With r²SCAN, we obtain for a C vacancy near the SiO2/4H-SiC(11-20) interface (at a depth of 2.3 Å in the 4H-SiC from interface 1, site bound to 4 Si) (remark: one site in one model; one charge is only metastable; the carrier is trapped on other atoms nearby; involves a charge that breaks a bond of the interface's own; the same calculation in HSE06 missed its lab check) an Et − Ev (+2/+1), 4H-SiC of -0.36 eV.
With B3LYP-D4/C-PCM, we obtain for H3PO4 attack on a Si(OH)F2-OSiH3 cluster representing SiO2 with Si–O bond rupture in aqueous medium (no added explicit waters, c(etchant) = 1 mol dm⁻³, via an associative pathway) (remark: this method missed its lab check) a ΔG at 25 °C from the lower to the upper of the two points defining the ωB97M-V barrier of 55.8 kJ/mol.
Calculations on Ga-doped wurtzite ZnO with Ga on 12.5% of cation sites and charge-compensating vacancies on 6.25% of cation sites (σ = 0, Zn39Ga6O48 SQS (one configuration), homogeneous P reversal, wurtzite → h-BN-like → inverted wurtzite) with r²SCAN (remark: not checked against measurements) yield a transition-state energy for polarization switching, relative to the initial polar state of 74.4 meV per formula unit and a total energy change on polarization reversal with the dopant configuration frozen of 7.1 meV per formula unit.
With rev-vdW-DF2, we obtain for atomic F on the Si-terminated ZrSi2(021) surface (axes c < a < b, 1.6 F atoms/nm², most stable site) a signed vertical distance of F above the clean slab's top atoms of 0.66 angstrom, a nearest F–Si separation of 1.74 angstrom and a F Bader charge of -0.86 e.
Calculations on a pristine Al-O bond near the interface of amorphous Al2O3 on one-layer WSe2 (1.8 Å into the amorphous Al2O3 from interface 1, total charge 0, reaction: among the atoms of Al-O + HF, a step that breaks Al-O and O-H and forms Al-F and O-H) with r2SCAN+rVV10 + harmonic transition-state theory (remark: one path at one site in one model; a more direct path may be much lower; may include a change elsewhere in the stack; the top is that of the reactants' approach, before the bond breaks; only H's modes are counted, with one too many at the saddle; no tunnelling; not checked against measurements) yield a KIE (kH/kD) of the forward reaction at 125 °C of 1.0 and a KIE (kH/kD) of the forward reaction at 400 °C of 1.0.
With BEEF-vdW on rev-vdW-DF2 geometries, we obtain for an ordered monolayer of the alkene C13H27N (Si-H* + R-CH=CH2 → Si-CH2CH2R*, R = 11-aminoundecyl) on hydrogen-terminated silicon (111) surface with a single hydrogen atom on every outermost silicon atom (coverage 3.91 molecules nm⁻², 2 per surface cell) (remark: this kind of calculation missed its lab check; such changes were mostly too negative) a vacuum level shift ΔE_vac on coating, excluding band bending of -1.49 eV.
With r²SCAN, we obtain for interstitial hafnium in GaP (ground-state configuration along the migration path) (remark: not checked against measurements) a principal value of the isotropic elastic dipole tensor, P, for q = +4 and EF = E_VBM (positive = expansive) of 19.6 eV.
Calculations on iron at the platinum position in PtAl2 in No. 225 with optB86b-vdW on r2SCAN geometries yield a Fe site moment, m(Fe) of 0.68 μB.
With rev-vdW-DF2, we obtain for substitutional Hf at the Ru site 2.1 Å below the Al/Ru-terminated RuAl(110) surface (remark: this method missed its lab check on pure metals) an E_sub (Hf replacing Ru, solid Hf and Ru as references) of -0.80 eV and a segregation energy relative to the equivalent site 4.2 Å below the surface (negative if this site is favored) of -1.00 eV.
With ωB97M-V//r2SCAN+rVV10, we obtain for the reaction H* + H* → H2(g) (recombinative desorption) at two bonded surface atoms (Ga-H and As-H) on otherwise bare In0.5Ga0.5As(110) (A = 1.46 nm² per surface cell) (remark: r2SCAN+rVV10 missed its lab check on barriers; a higher saddle may lie on the way; one random arrangement of the alloy) an activation energy Ea of 1.58 eV and an activation energy of the reverse reaction starting from the adsorbed products of 1.55 eV.
With r²SCAN, we obtain for Ta→Al substitution (Ta in place of Al) at the Σ3 (111)[1-10] symmetric tilt GB in CsCl-structure NiAl (area per solute atom of 0.57 nm²) (remark: not checked against measurements; the fracture surfaces are metastable) a Rice-Wang strengthening energy per solute atom (positive = strengthening, negative = embrittling), solute left at its as-cleaved site of 1.22 eV, a change in the Griffith work of interfacial separation due to the solute (solute left at the site where cleavage finds it) of 0.34 J/m2 and a surface binding energy of the solute with respect to a substitutional site in bulk NiAl, solute left in place on cleavage, negative for binding of 0.50 eV.
Calculations on a shorted capacitor of tetragonal (P4mm) PbTiO3 (001) on SrO-ended SrRuO3(001) and under Au(001) (17 cation planes thick, ending in TiO2, cubic perovskite SrRuO3 and fcc Au strained to fit the film, abrupt single-domain model, polarized away from the top interface, reached by spontaneous reversal from the opposite polarity) with TASK on r2SCAN+rVV10 geometries (remark: the same calculation in HSE06 missed its lab check; the top electrode is strained by up to 5.7%; sensitive to the k-mesh; carriers spilled into the film in r2SCAN+rVV10, so barriers and fields reflect a pinned band edge, not the interface) yield an EC − EF at the interface that the polarisation points away from of 1.15 eV, an electron Schottky barrier height with polarization pointing toward the interface of -0.29 eV, a hole barrier Φh at the interface with negative bound polarization charge of 1.32 eV and a hole barrier height for polarization directed toward the interface of 2.77 eV.
With optB88-vdW//rev-vdW-DF2, we obtain for AlH(CH3)2 adsorbed on Al/Sc-terminated Al3Sc(111) precovered with 3.0 (Cp) per nm² (2.03 nm² cell) (remark: the same calculation in rev-vdW-DF2 missed its lab check on clean surfaces; the surface itself rearranges; an adsorbed state may be short-lived; may include a further rebuilding of the surface; the clean surface's cell may differ in width) an E_ads − E_ads(clean surface), positive if weaker of 0.18 eV.
With HSE06, we obtain for lithium at the aluminum position in Al2SbAs in No. 115 (atomically ordered alloy) (remark: may be too deep) a PL band width W(300 K) for hole capture by the -2 state of 0.25 eV.
Calculations on substitutional oxygen in C in No. 227 (total magnetic moment 0 μB for q = +2 and 1 μB for q = +1) with HSE06 (remark: the carrier changes its orbital on the way; such barriers missed their lab check, and real ones can be far lower) yield a classical barrier for hole capture at charge state +1 (configuration-coordinate diagram) of 0.00 eV.
With r2SCAN + Landauer transport, we obtain for the S-doped (11-23)[1-100] symmetric tilt grain boundary in hcp Ru (substitutional at Ru site, 3.63 solute atoms/nm²) (remark: this method missed its lab check on pure metals' clean boundaries; the solute changed the boundary's structure; may not be converged) an additional specific resistance due to the solute of 0.228 fΩ m², a Sharvin-corrected specific resistance of 0.878 fΩ m², a ⟨R⟩, average electron reflection probability of 60.4 % and a G/A (Landauer) of 0.6888 ×10¹⁵ S/m².
Calculations on the reaction N-GaMe2* + N2H4 → N-GaMe(NHNH2)* + CH4 (co-reactant's ligand exchange; following N-H* + GaMe3 → N-GaMe2* + CH4; the grafted Ga is bonded to one N and one NH2 of the surface) on β-Si3N4(0001) surface with 6.0 NH2/nm² and 6.0 NH/nm² (in-plane supercell area of 1.50 nm²) with transition-state theory on HSE06-D3(BJ)//r2SCAN+rVV10 (remark: r2SCAN+rVV10 missed its lab check on barriers) yield a log10(k/s⁻¹) from the adsorbed state at 100 °C of -6.2, a log10(k/s⁻¹) from the adsorbed state at 200 °C of -2.1, a log10(k/s⁻¹) from the adsorbed state at 300 °C of 0.5 and a log10(k/s⁻¹) from the adsorbed state at 400 °C of 2.4.
Calculations on an O atom (neighbours Ga at 1.83 Å (which has 4 O), In at 2.04 Å (5 O), In at 2.12 Å (5 O); 2.56 Å from the defect) at interstitial H (charge -1; as H on metal; nearest metals Ga at 1.7 Å, In at 1.9 Å, Ga at 3.1 Å, Ga at 3.2 Å and In at 3.2 Å) in In-Ga-O in the amorphous phase (In:Ga at. ratio 1:2) with r2SCAN ΔSCF (remark: not checked against measurements; a learned potential made the glass; usually not the lowest form at this charge; includes a lasting rearrangement of the glass; without the cell's charged background, about 0.2 eV higher per unit of positive charge) yield an O 1s chemical shift in binding energy, referenced to the average of all O sites in the defect-free film of 0.00 eV.
Calculations on MgAl2O4 in No. 227 (spinel lattice, [1-10] shear in the (111) plane, with all other stresses relaxed) with PBEsol (remark: past the first instability in r2SCAN) yield a shear stress (true) at 45.5% applied shear strain of 16.9 GPa.
With r²SCAN, we obtain for an O atom (bonded to 2 In and 1 Zn; 2.66 Å from the defect) at an O vacancy holding two H (charge 0; as two H on metals; the missing O was bonded to 3 In; nearest metals In at 2.0 Å, In at 2.3 Å, In at 2.5 Å, Zn at 2.9 Å and In at 3.4 Å) in In-Zn-O in the amorphous phase (In:Zn at. ratio 5:1) (remark: such values missed their lab check; a learned potential made the glass) a ¹⁷O C_Q of 4.86 MHz and a quadrupolar asymmetry parameter ηQ of 0.45.
With r²SCAN, we obtain for interstitial tungsten in Ni2Si in No. 62 (remark: not checked against measurements; it pushes an atom of Ni off its site) a W defect formation energy (reference: elemental bulk W) of 4.40 eV.
With r²SCAN, we obtain for grain-boundary diffusion of B in the bcc W Σ13 (510)[001] symmetric tilt boundary (remark: this method missed its lab check) a sum of migration energy along [001] and any defect formation energy of 3.16 eV, a sum of migration energy along [1-50] and any defect formation energy of 4.58 eV, an activation energy in the easiest direction minus the bulk value of 1.46 eV and a difference between grain-boundary and bulk activation energies plus segregation energy (lowest-barrier direction) of -3.35 eV.
Calculations on a surface O atom (bonded to H and 2 Ti; level with the adsorbate-free surface's top heavy atom) beside the adsorbed product of the step H2 → H* + H* (H2 dissociates at a bond to H) on clean rutile-TiO2(110) slab (adsorbate coverage of 0.87 per nm²) with PBEsol ΔSCF on r2SCAN+rVV10 geometries (remark: the product may have lower forms) yield an O 1s binding energy (referenced to the vacuum level of the adsorbate-free surface, calibrated to one measured line) of 537.16 eV and an O 1s binding energy shift relative to the substrate peak of 1.04 eV.
Calculations on an adatom of Sb on free-standing monolayer 1T-ZrS2 with HSE06 (remark: such values missed their lab check) yield a (0/-1) level relative to the valence band maximum of 1.88 eV, a (0/-1) level's depth below the conduction band minimum of 0.17 eV and a defect level ε(0/-1) with respect to the vacuum level of -5.23 eV.